With a mean-field microkinetic model on RPBE//rev-vdW-DF2 (worse than guessing on published processes), we obtain for thermal ALD of HfSi on Si-terminated HfSi(210) (axes b < c < a) from HfCp2Cl2, then SiH4, then H2 (doses: 10 Pa for 2 s then 100 Pa for 10 s then 100 Pa for 10 s, with 5 s purges) (remark: this model missed its lab check; the model has no sink for the precursor's carbon, so any that stays limits growth; no growth of HfSi; that may be false, as this functional puts deposition too far uphill) a net number of Hf atoms deposited per unit area per cycle at 100 °C of 0.00 atoms/nm², a net number of Si atoms deposited per unit area per cycle at 100 °C of 0.00 atoms/nm², a net number of Hf atoms deposited per unit area per cycle at 200 °C of 0.00 atoms/nm² and a net number of Si atoms deposited per unit area per cycle at 200 °C of 0.00 atoms/nm².